When a surface Hf atom (bonded to 6 O, and to F of the adsorbate; 3.3 Å below the adsorbate-free surface's top heavy atom) beside intact adsorbed CH2F2 on HfO₂ (amorphous, 6.7 surface OH per nm²) (adsorbate coverage of 0.84 per nm²) is calculated with r²SCAN on r²SCAN+rVV10 geometries (remark: one small patch, and a learned potential made the glass), the ground-state partial charge on Hf from Bader analysis is 2.62 e and the final-state Bader charge of Hf, including the core-hole charge is 2.77 e.